Relaxed structures from a DFT study of these cases:
- the Ti-H pair (Ti on Ir's site and interstitial H) in Ir (Fm-3m); 108-site supercell
- Ti on Ir's site in Ir (Fm-3m); 108-site supercell
- interstitial H in Ir (Fm-3m); 108-site supercell

They can include metastable forms, forms that only their symmetry keeps from distorting, and reference structures, such as a clean host or a free molecule. Many lattices were held, and may come from another functional. Learned potentials proposed many of the starting structures, and made any amorphous part.

A supercell with Ti in place of Ir and interstitial H (1 H, 107 Ir and 1 Ti atoms), relaxed in r2SCAN:
109
Lattice="0 -11.5579 0 -11.5579 0 0 0 0 -11.5579" pbc="T T T"
Ir -5.779 -9.632 -11.555
Ir 0 -3.853 -11.555
Ir -9.604 -9.632 -11.546
Ir -1.954 -9.632 -11.546
Ir 0 -7.678 -11.546
Ir 0 -0.028 -11.546
Ir -9.638 -11.551 -9.625
Ir -1.92 -11.551 -9.625
Ir -7.708 -9.632 -9.627
Ir -3.85 -9.632 -9.627
Ti 0 -9.632 -9.572
Ir -9.638 -7.712 -9.625
Ir -5.779 -7.705 -9.63
Ir -1.92 -7.712 -9.625
Ir -7.688 -5.762 -9.631
Ir -3.87 -5.762 -9.631
Ir 0 -5.782 -9.627
Ir -9.631 -3.853 -9.63
Ir -5.779 -3.853 -9.632
Ir -1.927 -3.853 -9.63
Ir -7.688 -1.944 -9.631
Ir -3.87 -1.944 -9.631
Ir 0 -1.923 -9.627
Ir -5.779 0 -9.63
Ir 0 -11.55 -7.712
Ir -9.64 -9.632 -7.712
Ir -5.779 -9.632 -7.708
Ir -1.918 -9.632 -7.712
Ir -7.707 -7.705 -7.704
Ir -3.851 -7.705 -7.704
Ir 0 -7.713 -7.712
Ir -9.631 -5.781 -7.704
Ir -5.779 -5.778 -7.7
Ir -1.927 -5.781 -7.704
Ir -7.704 -3.853 -7.7
Ir -3.853 -3.853 -7.7
Ir 0 -3.853 -7.708
Ir -9.631 -1.925 -7.704
Ir -5.779 -1.927 -7.7
Ir -1.927 -1.925 -7.704
Ir -7.707 -0.001 -7.704
Ir -3.851 -0.001 -7.704
Ir -7.688 -9.632 -5.762
Ir -3.87 -9.632 -5.762
Ir 0 -9.632 -5.786
Ir -9.629 -7.703 -5.782
Ir -5.779 -7.702 -5.779
Ir -1.929 -7.703 -5.782
Ir -7.706 -5.78 -5.78
Ir -3.852 -5.78 -5.78
Ir 0 -5.761 -5.762
Ir -9.628 -3.853 -5.779
Ir -5.779 -3.853 -5.777
Ir -1.93 -3.853 -5.779
Ir -7.706 -1.925 -5.78
Ir -3.852 -1.925 -5.78
Ir 0 -1.944 -5.762
Ir -9.629 -0.002 -5.782
Ir -5.779 -0.004 -5.779
Ir -1.929 -0.002 -5.782
Ir -9.629 -9.632 -3.857
Ir -5.779 -9.632 -3.853
Ir -1.929 -9.632 -3.857
Ir -7.704 -7.701 -3.853
Ir -3.854 -7.701 -3.853
Ir 0 -7.702 -3.857
Ir -9.628 -5.777 -3.853
Ir -5.779 -5.778 -3.851
Ir -1.93 -5.777 -3.853
Ir -7.704 -3.853 -3.851
Ir -3.854 -3.853 -3.851
Ir 0 -3.853 -3.853
Ir -9.628 -1.928 -3.853
Ir -5.779 -1.928 -3.851
Ir -1.93 -1.928 -3.853
Ir -7.704 -0.004 -3.853
Ir -3.854 -0.004 -3.853
Ir 0 -0.003 -3.857
Ir 0 -9.632 -1.982
Ir -7.689 -9.632 -1.943
Ir -3.869 -9.632 -1.943
Ir -9.624 -7.698 -1.932
Ir -5.779 -7.702 -1.926
Ir -1.934 -7.698 -1.932
Ir -7.705 -5.779 -1.924
Ir -3.853 -5.779 -1.924
Ir 0 -5.762 -1.943
Ir -9.628 -3.853 -1.926
Ir -5.779 -3.853 -1.925
Ir -1.93 -3.853 -1.926
Ir -7.705 -1.927 -1.924
Ir -3.853 -1.927 -1.924
Ir 0 -1.943 -1.943
Ir -9.624 -0.008 -1.932
Ir -5.779 -0.004 -1.926
Ir -1.934 -0.008 -1.932
H 0 -9.632 -0.055
Ir -7.707 -7.704 0
Ir -3.851 -7.704 0
Ir -9.63 -5.781 0
Ir -5.779 -5.781 -0.003
Ir -1.928 -5.781 0
Ir -7.707 -3.853 -0.003
Ir -3.851 -3.853 -0.003
Ir -9.63 -1.924 0
Ir -5.779 -1.925 -0.003
Ir -1.928 -1.924 0
Ir -7.707 -0.001 0
Ir -3.851 -0.001 0

A supercell with Ti in place of Ir and interstitial H (1 H, 107 Ir and 1 Ti atoms), relaxed in r2SCAN:
109
Lattice="0 -11.5579 0 -11.5579 0 0 0 0 -11.5579" pbc="T T T"
Ir -0.003 -11.548 -11.551
Ir -9.641 -9.628 -11.552
Ir -1.917 -9.631 -11.549
Ir -0.001 -7.713 -11.55
Ir -9.645 -11.547 -9.67
Ir -5.776 -11.557 -9.635
Ir -1.919 -11.548 -9.635
Ir -7.705 -9.624 -9.641
Ir -3.847 -9.63 -9.633
Ti -0.006 -9.625 -9.637
Ir -9.641 -7.711 -9.636
Ir -5.778 -7.705 -9.632
Ir -1.918 -7.713 -9.632
Ir -7.689 -5.764 -9.633
Ir -3.868 -5.764 -9.631
Ir -0.002 -5.785 -9.634
Ir -9.633 -3.855 -9.635
Ir -5.776 -3.855 -9.631
Ir -1.927 -3.854 -9.631
Ir -7.684 -1.949 -9.639
Ir -3.867 -1.942 -9.633
Ir -0.007 -1.926 -9.639
H -9.6 -11.528 -7.673
Ir -0.039 -11.547 -7.719
Ir -9.645 -9.59 -7.719
Ir -5.776 -9.628 -7.707
Ir -1.921 -9.628 -7.715
Ir -7.706 -7.703 -7.706
Ir -3.851 -7.706 -7.705
Ir -0.005 -7.711 -7.714
Ir -9.632 -5.782 -7.705
Ir -5.779 -5.779 -7.701
Ir -1.927 -5.781 -7.705
Ir -7.703 -3.855 -7.702
Ir -3.853 -3.852 -7.701
Ir -0.003 -3.855 -7.707
Ir -9.633 -1.966 -7.707
Ir -5.777 -1.929 -7.701
Ir -1.928 -1.925 -7.705
Ir -7.663 -0.001 -7.707
Ir -3.85 0 -7.704
Ir -7.683 -9.624 -5.756
Ir -3.868 -9.63 -5.762
Ir -0.009 -9.624 -5.778
Ir -9.632 -7.703 -5.78
Ir -5.778 -7.701 -5.779
Ir -1.929 -7.703 -5.781
Ir -7.706 -5.781 -5.78
Ir -3.851 -5.781 -5.781
Ir -0.002 -5.764 -5.762
Ir -9.628 -3.855 -5.777
Ir -5.778 -3.854 -5.778
Ir -1.932 -3.854 -5.778
Ir -7.7 -1.933 -5.773
Ir -3.851 -1.926 -5.779
Ir -0.007 -1.949 -5.757
Ir -5.777 -0.004 -5.776
Ir -1.929 0 -5.779
Ir -9.633 -0.001 -5.737
Ir -1.927 -9.632 -3.851
Ir -7.705 -7.701 -3.851
Ir -3.852 -7.701 -3.852
Ir 0 -7.705 -3.851
Ir -9.628 -5.779 -3.853
Ir -5.779 -5.779 -3.852
Ir -1.931 -5.779 -3.852
Ir -7.704 -3.854 -3.851
Ir -3.853 -3.853 -3.852
Ir 0 -3.855 -3.85
Ir -9.628 -1.929 -3.85
Ir -5.777 -1.928 -3.851
Ir -1.931 -1.927 -3.851
Ir -7.702 -0.004 -3.85
Ir -3.852 -0.004 -3.853
Ir -0.003 -11.557 -3.85
Ir -9.633 -9.628 -3.85
Ir -5.776 -9.632 -3.85
Ir -7.689 -9.63 -1.941
Ir -3.867 -9.632 -1.941
Ir -0.002 -9.63 -1.92
Ir -9.632 -7.706 -1.924
Ir -5.778 -7.701 -1.926
Ir -1.927 -7.704 -1.924
Ir -7.708 -5.781 -1.925
Ir -3.851 -5.781 -1.924
Ir 0.001 -5.764 -1.942
Ir -9.627 -3.852 -1.926
Ir -5.778 -3.853 -1.927
Ir -1.93 -3.853 -1.926
Ir -7.706 -1.926 -1.924
Ir -3.851 -1.924 -1.924
Ir -0.001 -1.942 -1.941
Ir -9.631 0 -1.924
Ir -5.779 -0.004 -1.926
Ir -1.926 0 -1.923
Ir -5.777 -9.632 0
Ir -7.708 -7.703 -0.002
Ir -3.85 -7.704 0
Ir -9.631 -5.781 0
Ir -5.779 -5.779 -0.004
Ir -1.927 -5.781 0
Ir -7.705 -3.854 -0.005
Ir -3.853 -3.853 -0.004
Ir 0 -3.854 0
Ir -9.631 -1.925 -0.002
Ir -5.777 -1.927 -0.005
Ir -1.928 -1.924 -0.001
Ir -7.706 0 -0.002
Ir -3.85 0 0.001

A supercell with Ti in place of Ir and interstitial H (1 H, 107 Ir and 1 Ti atoms), relaxed in r2SCAN:
109
Lattice="0 -11.5579 0 -11.5579 0 0 0 0 -11.5579" pbc="T T T"
Ir -11.557 -3.853 -11.557
Ir -0.003 -11.551 -11.548
Ir -9.687 -9.632 -11.549
H -7.707 -9.632 -11.54
Ir -1.916 -9.632 -11.548
Ir -0.003 -7.712 -11.548
Ir -9.65 -11.556 -9.625
Ir -1.916 -11.549 -9.63
Ir -7.712 -9.632 -9.586
Ir -3.844 -9.632 -9.628
Ti -0.001 -9.632 -9.629
Ir -9.65 -7.707 -9.625
Ir -5.771 -7.699 -9.624
Ir -1.916 -7.714 -9.63
Ir -7.689 -5.761 -9.629
Ir -3.866 -5.763 -9.631
Ir -0.002 -5.784 -9.631
Ir -9.634 -3.853 -9.63
Ir -5.777 -3.853 -9.63
Ir -1.925 -3.853 -9.632
Ir -7.689 -1.944 -9.629
Ir -3.866 -1.943 -9.631
Ir -0.002 -1.921 -9.631
Ir -5.771 -0.006 -9.624
Ir -0.002 -11.549 -7.713
Ir -9.646 -9.632 -7.713
Ir -5.777 -9.632 -7.704
Ir -1.918 -9.632 -7.715
Ir -7.709 -7.702 -7.703
Ir -3.849 -7.705 -7.703
Ir -0.002 -7.714 -7.713
Ir -9.632 -5.78 -7.704
Ir -5.779 -5.778 -7.7
Ir -1.928 -5.781 -7.704
Ir -7.705 -3.853 -7.702
Ir -3.852 -3.853 -7.701
Ir -0.001 -3.853 -7.706
Ir -9.632 -1.925 -7.704
Ir -5.779 -1.928 -7.7
Ir -1.928 -1.924 -7.704
Ir -7.709 -0.003 -7.703
Ir -3.849 0 -7.703
Ir -7.691 -9.632 -5.764
Ir -3.868 -9.632 -5.765
Ir -0.001 -9.632 -5.786
Ir -9.634 -7.704 -5.782
Ir -5.778 -7.7 -5.779
Ir -1.927 -7.706 -5.781
Ir -7.707 -5.781 -5.781
Ir -3.851 -5.78 -5.78
Ir -0.001 -5.763 -5.764
Ir -9.627 -3.853 -5.779
Ir -5.78 -3.853 -5.778
Ir -1.931 -3.853 -5.779
Ir -7.707 -1.924 -5.781
Ir -3.851 -1.925 -5.78
Ir -0.001 -1.942 -5.764
Ir -9.634 -0.002 -5.782
Ir -5.778 -0.005 -5.779
Ir -1.927 0.001 -5.781
Ir -9.636 -9.632 -3.855
Ir -5.774 -9.632 -3.857
Ir -1.925 -9.632 -3.852
Ir -7.705 -7.699 -3.856
Ir -3.851 -7.701 -3.854
Ir -0.002 -7.706 -3.854
Ir -9.628 -5.777 -3.855
Ir -5.779 -5.777 -3.854
Ir -1.93 -5.778 -3.853
Ir -7.704 -3.853 -3.852
Ir -3.853 -3.853 -3.853
Ir 0 -3.853 -3.854
Ir -9.628 -1.928 -3.855
Ir -5.779 -1.929 -3.854
Ir -1.93 -1.927 -3.853
Ir -7.705 -0.006 -3.856
Ir -3.851 -0.004 -3.854
Ir -0.002 0.001 -3.854
Ir -7.69 -9.632 -1.984
Ir -3.864 -9.632 -1.944
Ir -0.002 -9.632 -1.921
Ir -9.638 -7.698 -1.931
Ir -5.771 -7.695 -1.933
Ir -1.926 -7.703 -1.925
Ir -7.707 -5.778 -1.928
Ir -3.849 -5.779 -1.924
Ir -0.001 -5.762 -1.942
Ir -9.629 -3.853 -1.929
Ir -5.777 -3.853 -1.929
Ir -1.93 -3.853 -1.925
Ir -7.707 -1.927 -1.928
Ir -3.849 -1.926 -1.924
Ir -0.001 -1.943 -1.942
Ir -9.638 -0.007 -1.931
Ir -5.771 -0.01 -1.933
Ir -1.926 -0.002 -1.925
Ir -5.734 -9.632 0
Ir -7.708 -7.665 0
Ir -3.846 -7.702 0.001
Ir -9.634 -5.779 -0.001
Ir -5.776 -5.777 -0.004
Ir -1.926 -5.781 0
Ir -7.705 -3.853 -0.004
Ir -3.852 -3.853 -0.003
Ir -9.634 -1.926 -0.001
Ir -5.776 -1.929 -0.004
Ir -1.926 -1.924 0
Ir -7.708 -0.04 0
Ir -3.846 -0.003 0.001

A supercell with Ti in place of Ir and interstitial H (1 H, 107 Ir and 1 Ti atoms), relaxed in r2SCAN:
109
Lattice="0 -11.5579 0 -11.5579 0 0 0 0 -11.5579" pbc="T T T"
Ir 0 -11.554 -11.554
Ir -9.64 -9.634 -11.552
Ir -1.922 -9.632 -11.554
Ir -0.003 -7.714 -11.552
Ti -0.063 -9.695 -9.695
Ir -9.586 -7.66 -9.697
Ir -9.64 -11.552 -9.634
Ir -1.922 -11.554 -9.632
Ir -7.699 -9.639 -9.639
Ir -3.849 -9.632 -9.632
Ir -5.776 -7.708 -9.632
Ir -1.92 -7.714 -9.634
Ir -7.682 -5.755 -9.631
Ir -3.87 -5.762 -9.632
Ir -0.007 -5.773 -9.639
Ir -5.776 -3.85 -9.632
Ir -1.928 -3.851 -9.633
Ir -9.634 -3.85 -9.632
Ir -7.688 -1.944 -9.632
Ir -3.871 -1.944 -9.632
Ir -0.001 -1.922 -9.632
Ir -5.777 -0.001 -9.633
H -10.554 -8.627 -8.627
Ir -0.003 -11.552 -7.714
Ir -9.586 -9.697 -7.66
Ir -5.776 -9.632 -7.708
Ir -1.92 -9.634 -7.714
Ir -7.701 -7.703 -7.703
Ir -3.852 -7.706 -7.706
Ir -0.065 -7.66 -7.66
Ir -9.629 -5.775 -7.703
Ir -5.78 -5.78 -7.703
Ir -1.936 -5.772 -7.706
Ir -7.707 -3.854 -7.703
Ir -3.853 -3.853 -7.701
Ir -0.001 -3.85 -7.708
Ir -9.632 -1.926 -7.706
Ir -5.78 -1.927 -7.701
Ir -1.928 -1.924 -7.705
Ir -7.698 -0.01 -7.706
Ir -3.85 -0.002 -7.705
Ir -7.682 -9.631 -5.755
Ir -3.87 -9.632 -5.762
Ir -0.007 -9.639 -5.773
Ir -9.629 -7.703 -5.775
Ir -5.78 -7.703 -5.78
Ir -1.936 -7.706 -5.772
Ir -7.705 -5.779 -5.779
Ir -3.856 -5.779 -5.779
Ir 0 -5.755 -5.755
Ir -9.63 -3.854 -5.78
Ir -5.779 -3.853 -5.779
Ir -1.932 -3.851 -5.778
Ir -7.706 -1.929 -5.779
Ir -3.851 -1.925 -5.783
Ir -0.001 -1.944 -5.762
Ir -9.633 -0.01 -5.772
Ir -5.777 -0.005 -5.778
Ir -1.928 -0.002 -5.781
Ir -5.776 -9.632 -3.85
Ir -1.928 -9.633 -3.851
Ir -7.707 -7.703 -3.854
Ir -3.853 -7.701 -3.853
Ir -9.63 -5.78 -3.854
Ir -5.779 -5.779 -3.853
Ir -1.932 -5.778 -3.851
Ir -7.705 -3.853 -3.853
Ir -3.855 -3.852 -3.852
Ir -0.001 -3.85 -3.85
Ir -9.627 -1.927 -3.853
Ir -5.779 -1.928 -3.852
Ir -1.931 -1.928 -3.853
Ir -7.704 -0.005 -3.851
Ir -3.854 -0.005 -3.853
Ir -0.001 -0.001 -3.851
Ir -9.634 -9.632 -3.85
Ir -0.001 -7.708 -3.85
Ir -7.688 -9.632 -1.944
Ir -3.871 -9.632 -1.944
Ir -0.001 -9.632 -1.922
Ir -9.632 -7.706 -1.926
Ir -5.78 -7.701 -1.927
Ir -1.928 -7.705 -1.924
Ir -7.706 -5.779 -1.929
Ir -3.851 -5.783 -1.925
Ir -0.001 -5.762 -1.944
Ir -9.627 -3.853 -1.927
Ir -5.779 -3.852 -1.928
Ir -1.931 -3.853 -1.928
Ir -7.709 -1.925 -1.925
Ir -3.852 -1.926 -1.926
Ir 0 -1.944 -1.944
Ir -9.631 -0.002 -1.924
Ir -5.779 -0.005 -1.928
Ir -1.928 -0.002 -1.926
Ir -5.777 -9.633 -0.001
Ir -7.698 -7.706 -0.01
Ir -3.85 -7.705 -0.002
Ir -9.633 -5.772 -0.01
Ir -5.777 -5.778 -0.005
Ir -1.928 -5.781 -0.002
Ir -7.704 -3.851 -0.005
Ir -3.854 -3.853 -0.005
Ir -0.001 -3.851 -0.001
Ir -9.631 -1.924 -0.002
Ir -5.779 -1.928 -0.005
Ir -1.928 -1.926 -0.002
Ir -7.708 -0.002 -0.002
Ir -3.852 -0.002 -0.002

A supercell with Ti in place of Ir and interstitial H (1 H, 107 Ir and 1 Ti atoms), relaxed in r2SCAN:
109
Lattice="0 -11.5579 0 -11.5579 0 0 0 0 -11.5579" pbc="T T T"
Ir -1.919 -9.639 -11.551
Ir 0 -11.552 -11.547
Ir -9.629 -9.644 -11.548
H -0.965 -6.747 -10.597
Ir -1.916 -11.552 -9.631
Ir -9.641 -11.549 -9.631
Ti -11.555 -9.634 -9.628
Ir -7.711 -9.633 -9.631
Ir -3.857 -9.644 -9.632
Ir -1.976 -7.776 -9.577
Ir -9.632 -7.719 -9.628
Ir -5.781 -7.707 -9.631
Ir -7.688 -5.764 -9.632
Ir -3.874 -5.759 -9.629
Ir -11.499 -5.727 -9.573
Ir -9.622 -3.843 -9.632
Ir -5.781 -3.85 -9.631
Ir -1.928 -3.845 -9.628
Ir -7.69 -1.941 -9.631
Ir -3.869 -1.94 -9.631
Ir 0 -1.918 -9.632
Ir -5.78 0 -9.631
Ir 0 -11.549 -7.715
Ir -9.64 -9.633 -7.714
Ir -5.782 -9.634 -7.704
Ir -1.917 -9.644 -7.703
Ir -11.554 -7.719 -7.706
Ir -7.706 -7.706 -7.704
Ir -3.859 -7.705 -7.695
Ir -9.621 -5.783 -7.695
Ir -5.779 -5.779 -7.701
Ir -1.929 -5.78 -7.7
Ir -7.702 -3.851 -7.699
Ir -3.854 -3.851 -7.701
Ir -0.001 -3.843 -7.696
Ir -9.63 -1.921 -7.703
Ir -5.78 -1.926 -7.702
Ir -1.927 -1.923 -7.704
Ir -7.708 -0.001 -7.706
Ir -3.852 -0.004 -7.703
Ir -7.69 -9.632 -5.763
Ir -3.869 -9.633 -5.761
Ir 0.001 -9.633 -5.785
Ir -9.63 -7.706 -5.78
Ir -5.78 -7.701 -5.778
Ir -1.927 -7.705 -5.779
Ir -7.706 -5.78 -5.78
Ir -3.852 -5.78 -5.78
Ir 0 -5.764 -5.761
Ir -9.626 -3.851 -5.776
Ir -5.779 -3.852 -5.778
Ir -1.93 -3.852 -5.778
Ir -7.706 -1.923 -5.78
Ir -3.851 -1.924 -5.78
Ir 0 -1.941 -5.764
Ir -9.632 -0.001 -5.781
Ir -5.78 -0.004 -5.777
Ir -1.926 -0.001 -5.78
Ir -9.63 -9.634 -3.856
Ir -5.779 -9.63 -3.853
Ir -1.925 -9.633 -3.854
Ir -7.704 -7.701 -3.854
Ir -3.854 -7.702 -3.854
Ir 0 -7.707 -3.855
Ir -9.627 -5.779 -3.853
Ir -5.78 -5.777 -3.853
Ir -1.929 -5.779 -3.855
Ir -7.705 -3.852 -3.853
Ir -3.855 -3.85 -3.856
Ir 0 -3.85 -3.855
Ir -9.628 -1.926 -3.853
Ir -5.78 -1.926 -3.854
Ir -1.93 -1.925 -3.854
Ir -7.704 -0.004 -3.854
Ir -3.852 -0.004 -3.853
Ir 0 0 -3.854
Ir -7.687 -9.633 -1.943
Ir -3.869 -9.632 -1.942
Ir 0 -9.644 -1.93
Ir -9.621 -7.705 -1.933
Ir -5.78 -7.702 -1.927
Ir -1.929 -7.708 -1.93
Ir -11.555 -5.759 -1.948
Ir -7.706 -5.78 -1.926
Ir -3.862 -5.781 -1.936
Ir -9.627 -3.851 -1.927
Ir -5.782 -3.85 -1.929
Ir -1.93 -3.842 -1.936
Ir -7.707 -1.924 -1.924
Ir -3.853 -1.921 -1.926
Ir 0 -1.94 -1.943
Ir -9.629 -0.004 -1.926
Ir -5.779 -0.004 -1.926
Ir -1.927 -0.001 -1.926
Ir -1.983 -5.722 -0.057
Ir -5.78 -9.633 0.001
Ir -11.504 -7.776 -0.05
Ir -7.705 -7.705 0
Ir -3.856 -7.708 -0.003
Ir -9.626 -5.78 -0.003
Ir -5.781 -5.779 -0.003
Ir -7.705 -3.852 -0.004
Ir -11.554 -3.845 -0.002
Ir -3.863 -3.842 -0.004
Ir -9.63 -1.923 -0.001
Ir -5.78 -1.925 -0.004
Ir -1.927 -1.92 0
Ir -7.706 -0.001 0
Ir -3.852 -0.001 0
